Computed values

| crystal | functional | closest Mo separation at the energetically most favourable adsorption site [Å] | h_ad at the global-minimum site (zero at the clean surface's outermost atom) [Å] | net atomic charge from Bader analysis at the most stable site [e] | absolute Hirshfeld spin moment of the adatom at its most stable site [Bohr magnetons] |
|---|---|---|---|---|---|
| a single Ir adatom on Mo(110) under 3% of biaxial tension | r2SCAN+rVV10 | 2.43 | 1.71 | -0.91 | 0.00 |